First-principles data

r2SCAN+U run on Fe₅Li₅O₁₂Ti₂ (C2) finished: average Li Bader charge = 0.90 e, average Fe Bader charge = 1.52 e, average Ti Bader charge = 2.34 e, average O Bader charge = -1.40 e
r2SCAN meta-GGA run on B₂Ir₅MgZr₂ (P4/mbm) finished: average Mg Bader charge = 1.61 e, average Zr Bader charge = 1.84 e, average Ir Bader charge = -1.09 e, average B Bader charge = 0.06 e
r2SCAN+rVV10 run on BaSrMgBi2 (Cmc21) finished: average Ba Bader charge = 1.31 e, average Sr Bader charge = 1.35 e, average Mg Bader charge = 1.45 e, average Bi Bader charge = -2.05 e
r2SCAN meta-GGA run on Ag₆Au₅Sn (Immm) finished: average Ag Bader charge = 0.16 e, average Au Bader charge = -0.30 e, average Sn Bader charge = 0.56 e
r2SCAN meta-GGA run on Ca₃O₈Ta₂ (C2/c) finished: average Ca Bader charge = 1.61 e, average Ta Bader charge = 2.98 e, average O Bader charge = -1.35 e
r2SCAN+rVV10 run on Bi₂In₆Pt (P-62m) finished: average Pt Bader charge = -1.32 e, average In Bader charge = 0.33 e, average Bi Bader charge = -0.34 e
r2SCAN+U run on Ba₃In₂O₉Pu (P-3m1) finished: average Ba Bader charge = 1.60 e, average In Bader charge = 1.97 e, average Pu Bader charge = 2.63 e, average O Bader charge = -1.26 e
r2SCAN+rVV10 run on Cl₆GeMgTl₂ (R-3) finished: average Tl Bader charge = 0.79 e, average Mg Bader charge = 1.74 e, average Ge Bader charge = 1.23 e, average Cl Bader charge = -0.76 e
r2SCAN meta-GGA run on Ba₆Ga₃O (P2₁) finished: average Ba Bader charge = 1.05 e, average Ga Bader charge = -1.62 e, average O Bader charge = -1.47 e
r2SCAN meta-GGA run on MgCoZn2 (I4/mmm) finished: average Mg Bader charge = 1.58 e, average Co Bader charge = -0.73 e, average Zn Bader charge = -0.42 e
r2SCAN meta-GGA run on Sr2Pt2Al (Immm) finished: average Sr Bader charge = 1.33 e, average Pt Bader charge = -1.98 e, average Al Bader charge = 1.30 e
r2SCAN meta-GGA run on La₆Nb₄O₂₄Sr₅ (C2/c) finished: average Sr Bader charge = 1.61 e, average La Bader charge = 2.15 e, average Nb Bader charge = 2.83 e, average O Bader charge = -1.34 e
r2SCAN+rVV10 run on ordered Zr₀.₅Ti₀.₅Te₂ (C2/m) finished: average Zr Bader charge = 1.73 e, average Ti Bader charge = 1.50 e, average Te Bader charge = -0.81 e
r2SCAN meta-GGA run on Zr3RhPt2ZnIn2 (Amm2) finished: average Zr Bader charge = 1.69 e, average Rh Bader charge = -1.23 e, average Pt Bader charge = -1.93 e, average Zn Bader charge = -0.06 e, average In Bader charge = 0.05 e
r2SCAN meta-GGA run on AcO₆TaTi (C2) finished: average Ac Bader charge = 2.42 e, average Ti Bader charge = 2.34 e, average Ta Bader charge = 2.99 e, average O Bader charge = -1.29 e
r2SCAN meta-GGA run on As₃CaNi₅ (Cmcm) finished: average Ca Bader charge = 1.44 e, average Ni Bader charge = 0.02 e, average As Bader charge = -0.52 e
r2SCAN+U run on Bi2CoMnO6 (C2/c) finished: average Bi Bader charge = 1.95 e, average Co Bader charge = 1.43 e, average Mn Bader charge = 1.99 e, average O Bader charge = -1.22 e
r2SCAN meta-GGA run on Am₃BrO₄ (Cmcm) finished: average Am Bader charge = 2.01 e, average O Bader charge = -1.32 e, average Br Bader charge = -0.78 e
r2SCAN+rVV10 run on Sn3AsS6 (P21/m) finished: average Sn Bader charge = 1.36 e, average As Bader charge = 0.85 e, average S Bader charge = -0.82 e
r2SCAN meta-GGA run on B₆Ta₂V (P6/mmm) finished: average Ta Bader charge = 1.54 e, average V Bader charge = 1.29 e, average B Bader charge = -0.73 e
r2SCAN+rVV10 run on La₈PtS₃Se₄ (R-3m) finished: average La Bader charge = 1.58 e, average Pt Bader charge = -2.09 e, average Se Bader charge = -1.46 e, average S Bader charge = -1.57 e
r2SCAN meta-GGA run on Cu3Ta8S24 (Pm) finished: average Cu Bader charge = 0.52 e, average Ta Bader charge = 2.04 e, average S Bader charge = -0.74 e
r2SCAN meta-GGA run on MgMn₄S₈ (R-3m) finished: average Mg Bader charge = 1.70 e, average Mn Bader charge = 1.35 e, average S Bader charge = -0.88 e
r2SCAN+rVV10 run on C₁₇H₁₆O₅ (P-1) finished: average C Bader charge = 0.28 e, average H Bader charge = 0.06 e, average O Bader charge = -1.17 e
r2SCAN meta-GGA run on AlRu₄Zr₅ (P4/mmm) finished: average Zr Bader charge = 1.42 e, average Ru Bader charge = -1.56 e, average Al Bader charge = -0.84 e
r2SCAN meta-GGA run on Au₄Ba₇Rh (Cm) finished: average Ba Bader charge = 1.09 e, average Rh Bader charge = -1.74 e, average Au Bader charge = -1.48 e
r2SCAN meta-GGA run on Au₅GaMg₂ (I4/mmm) finished: average Mg Bader charge = 1.64 e, average Au Bader charge = -0.72 e, average Ga Bader charge = 0.31 e
r2SCAN meta-GGA run on CuIn₂MnRh₄ (P4/mmm) finished: average Mn Bader charge = 0.87 e, average Rh Bader charge = -0.60 e, average Cu Bader charge = 0.18 e, average In Bader charge = 0.68 e
r2SCAN meta-GGA run on Ba₂Ir₃Sn₄Zn (P-4m2) finished: average Ba Bader charge = 1.28 e, average Ir Bader charge = -1.29 e, average Zn Bader charge = 0.00 e, average Sn Bader charge = 0.33 e
r2SCAN meta-GGA run on AlGaZr (Pnma) finished: average Zr Bader charge = 1.24 e, average Ga Bader charge = -2.08 e, average Al Bader charge = 0.83 e
r2SCAN meta-GGA run on Ba₂In₅Mg₁₂ (R-3m) finished: average Ba Bader charge = 1.07 e, average Mg Bader charge = 0.78 e, average In Bader charge = -2.30 e
r2SCAN meta-GGA run on AlGe₂Ru₃ (P4/mmm) finished: average Ru Bader charge = -0.94 e, average Al Bader charge = 2.05 e, average Ge Bader charge = 0.39 e